a parallel bilayer of GaSe-type AlSe on PtSe2 midway between AbC AbbA and AbC BccB stacking, sites lettered from the bottom, anions in capitals, strained to a common lattice by optB86b-vdW (remark: not checked against measurements) → dipole potential step (upper vacuum relative to lower vacuum) 197.6 mV
bilayer of GaSe-type GaInSe2 (Se-In-Ga-Se from the bottom) on SnSe2 midway between AbC AbbA and AbC BccB stacking, sites lettered from the bottom, anions in capitals, strained to a common lattice by rev-vdW-DF2 (remark: not checked against measurements) → dipole potential step (upper vacuum relative to lower vacuum) 294.7 mV